Formula & System & Method & Remark & C 1s binding energy (referenced to the vacuum level of the adsorbate-free surface, calibrated to one measured line) [eV] \\
\hline
CH₃-functionalized α-cristobalite SiO₂(101) with 4.9 Si–CH₃ sites/nm² & surface C atom (bonded to 3 H, and to O of the adsorbate; 0.3 Å above the adsorbate-free surface's top heavy atom) beside reacted atomic O (turned into CH3O (with CH3 from the slab, on Si)), adsorbed at an areal density of 0.61/nm² & r2SCAN ΔSCF on r2SCAN+rVV10 geometries & its lab check passed, but had no case like this; other products may be lower & 291.61 \\